PET-OMAD-S (machine-learned potential) run on orthorhombic VTaN2 (space group Pmm2, #25) finished: lowest ω_opt(Γ) (< 0 if imaginary) = 231.8 1/cm
PET-MAD-S 1.6 (machine-learned potential) run on tetragonal Hf2SeSCl4 (space group P4/mmm, #123) finished: lowest ω_opt(Γ) (< 0 if imaginary) = -56.93 1/cm
r²SCAN run on antiperovskite Na3OCl, +2% biaxial strain in the (001) plane finished: lowest ω_opt(Γ) (< 0 if imaginary) = 61.86 1/cm, relative permittivity εr (electronic contribution, averaged over directions) = 2.651, n_avg (long-wavelength limit, mean over directions) = 1.628, birefringence n∥ − n⊥ relative to the optic axis = -0.006
Stillinger-Weber (force field) run on tungsten(IV) sulfide, ultrathin sheet, +0.75% biaxial strain in its plane finished: lowest ω_opt(Γ) (< 0 if imaginary) = 276.5 1/cm
SevenNet-l3i5+D3(BJ) (machine-learned potential) run on RbNaO8I2 (space group R-3m) finished: lowest ω_opt(Γ) (< 0 if imaginary) = 45.50 1/cm
PBE+D3(BJ) run on rhombohedral WSTe (space group R3m, #160), -0.5% biaxial strain in the (0001) plane finished: lowest ω_opt(Γ) (< 0 if imaginary) = 152.7 1/cm, relative permittivity εr (electronic contribution, averaged over directions) = 14.96, n_avg (long-wavelength limit, mean over directions) = 3.868
PET-OMat-S (machine-learned potential) run on Ba2FeSnO6 (space group Fm-3m) finished: lowest ω_opt(Γ) (< 0 if imaginary) = 116.2 1/cm
MACE-MPA-0 (machine-learned potential) run on molybdenum(IV) telluride, ultrathin sheet, +4.8% uniaxial strain along a shortest lattice vector, other dimensions held finished: lowest ω_opt(Γ) (< 0 if imaginary) = 107.3 1/cm
PBE run on hcp Cd (space group P63/mmc), +1.5% uniaxial strain along [11-20] finished: lowest ω_opt(Γ) (< 0 if imaginary) = 40.71 1/cm
SevenNet-0 (machine-learned potential) run on trigonal Al2CaSi2 (space group P-3m1, #164), +1% biaxial strain in the (0001) plane finished: lowest ω_opt(Γ) (< 0 if imaginary) = 85.72 1/cm
MACE-MPA-0 (machine-learned potential) run on orthorhombic Zn3CaTe4 (space group Amm2, #38) finished: lowest ω_opt(Γ) (< 0 if imaginary) = 15.23 1/cm
MACE-MPA-0 (machine-learned potential) run on tetragonal MnMoN (space group I-4m2, #119) finished: lowest ω_opt(Γ) (< 0 if imaginary) = 124.8 1/cm
PBE run on trigonal ordered InP0.5Sb0.5 (space group P3m1, #156), +0.5% uniaxial strain along [0001] finished: lowest ω_opt(Γ) (< 0 if imaginary) = 38.05 1/cm
MACE-MPA-0 (machine-learned potential) run on tetragonal AlAgCoTi (space group P4mm, #99), -1.2% biaxial strain in the (001) plane finished: lowest ω_opt(Γ) (< 0 if imaginary) = 94.83 1/cm
PET-OMat-S (machine-learned potential) run on rhombohedral ordered Al0.5Ga0.5N (space group R3m, #160) finished: lowest ω_opt(Γ) (< 0 if imaginary) = 179.1 1/cm
rVV10 run on trigonal GaIn3Se3S (space group P3m1, #156), at 1 GPa finished: lowest ω_opt(Γ) (< 0 if imaginary) = 21.12 1/cm